Computed values

Formula, Space group, Case, Method, Result, experiment
AlSc2Y, "P4mm, No. 99", "(110) surface plane, 9.4 Å slab", DFT-PBEsol, density of states within about 0.2 eV of the Fermi energy 1.336 states/eV per atom, -
CaO, "P6_3/mmc, No. 194", "(10-10) surface plane, 10.3 Å slab", DFT (LDA), calculated bandgap energy 2.58 eV, "bulk CaO (Fm-3m): band gap = 6.9 eV (direct, from optical data)"
ScVAu4, P4/mmm, "Ag substituting for Au (next to 5 Au, 4 Sc and 1 V), 1 in 16", DFT-PBEsol, density of states within about 0.4 eV of the Fermi energy 0.557 states/eV per atom; degree of spin polarisation around EF 40.62 %; total spin moment ms of the cell 5.732 μB; maximum local spin moment 1.607 μB, -
BiIn2Zr12Sb, "Fm-3, No. 202", -, optPBE-vdW, calculated bandgap energy 0.00 eV, -